[r2SCAN + SOC] CdGe2Y2 in P4/mbm, r²SCAN geometry: ρλ along the a axis at constant λ = 39.7 ×10⁻¹⁶ Ω m², c-axis ρ₀λ figure of merit in the constant-mean-free-path approximation = 21.4 ×10⁻¹⁶ Ω m², product of bulk resistivity and electron mean free path ρ0λ (constant λ, conductivity averaged over directions) = 30.9 ×10⁻¹⁶ Ω m²
[r2SCAN + SOC] As4Ba3Cd2 in C2/m, structure optimized with r2SCAN, axes chosen so that a > c > b (remark: without dispersion, so weakly bound layers or chains may lie too far apart; its Fermi surface is small, so slight doping could change this greatly; it has a gap, or nearly one, in some functional, so may be no metal): product of bulk resistivity and electron mean free path ρ0λ (constant λ, conductivity averaged over directions) = 302 ×10⁻¹⁶ Ω m²
[LAK] In9Ni13 in C2/m, structure optimized with r2SCAN, axes chosen so that a > c > b: product of bulk resistivity and electron mean free path ρ0λ (constant λ, conductivity averaged over directions) = 18.0 ×10⁻¹⁶ Ω m²
[DFT (PBEsol)] Cd2Hg in I4/mmm, r²SCAN geometry: ρλ along the a axis at constant λ = 10.8 ×10⁻¹⁶ Ω m², c-axis ρ₀λ figure of merit in the constant-mean-free-path approximation = 10.3 ×10⁻¹⁶ Ω m², product of bulk resistivity and electron mean free path ρ0λ (constant λ, conductivity averaged over directions) = 10.6 ×10⁻¹⁶ Ω m²
[HSE06 hybrid DFT] GaZr in I41/amd, r²SCAN geometry: ρλ along the a axis at constant λ = 15.6 ×10⁻¹⁶ Ω m², c-axis ρ₀λ figure of merit in the constant-mean-free-path approximation = 44.6 ×10⁻¹⁶ Ω m², product of bulk resistivity and electron mean free path ρ0λ (constant λ, conductivity averaged over directions) = 20.0 ×10⁻¹⁶ Ω m²
[r2SCAN meta-GGA] CaCu5 in P6/mmm (remark: not checked against measurements): ρλ along the a axis at constant λ = 12.5 ×10⁻¹⁶ Ω m², c-axis ρ₀λ figure of merit in the constant-mean-free-path approximation = 6.69 ×10⁻¹⁶ Ω m², ρλ averaged over directions at constant λ = 9.67 ×10⁻¹⁶ Ω m²
[r2SCAN + SOC] MgIn3 in Pm-3m (remark: not checked against measurements): ρλ at constant λ = 9.81 ×10⁻¹⁶ Ω m²
[DFT (PBEsol)] Bi7Cu4S12 in C2/m, structure optimized with r2SCAN, axes chosen so that a > c > b: product of bulk resistivity and electron mean free path ρ0λ (constant λ, conductivity averaged over directions) = 72.9 ×10⁻¹⁶ Ω m²
[HSE06 hybrid DFT] NbSn2 in Fddd, r2SCAN structure, axes a < b < c: ρλ along the a axis at constant λ = 21.7 ×10⁻¹⁶ Ω m², resistivity–mean free path product for transport along b, constant-λ approximation = 17.2 ×10⁻¹⁶ Ω m², c-axis ρ₀λ figure of merit in the constant-mean-free-path approximation = 27.8 ×10⁻¹⁶ Ω m², product of bulk resistivity and electron mean free path ρ0λ (constant λ, conductivity averaged over directions) = 21.4 ×10⁻¹⁶ Ω m²
[DFT (PBEsol)] Ni7Zr2 in C2/m, r²SCAN geometry, a < c < b setting: product of bulk resistivity and electron mean free path ρ0λ (constant λ, conductivity averaged over directions) = 13.1 ×10⁻¹⁶ Ω m²
[TASK] titanium silicon carbide MAX phase (remark: not checked against measurements): ρλ along the a axis at constant λ = 15.3 ×10⁻¹⁶ Ω m², c-axis ρ₀λ figure of merit in the constant-mean-free-path approximation = 13.9 ×10⁻¹⁶ Ω m², ρλ averaged over directions at constant λ = 14.8 ×10⁻¹⁶ Ω m²
[DFT (PBEsol)] SrNiSn3 in I4mm, r2SCAN structure: ρλ along the a axis at constant λ = 17.5 ×10⁻¹⁶ Ω m², c-axis ρ₀λ figure of merit in the constant-mean-free-path approximation = 23.1 ×10⁻¹⁶ Ω m², product of bulk resistivity and electron mean free path ρ0λ (constant λ, conductivity averaged over directions) = 19.0 ×10⁻¹⁶ Ω m²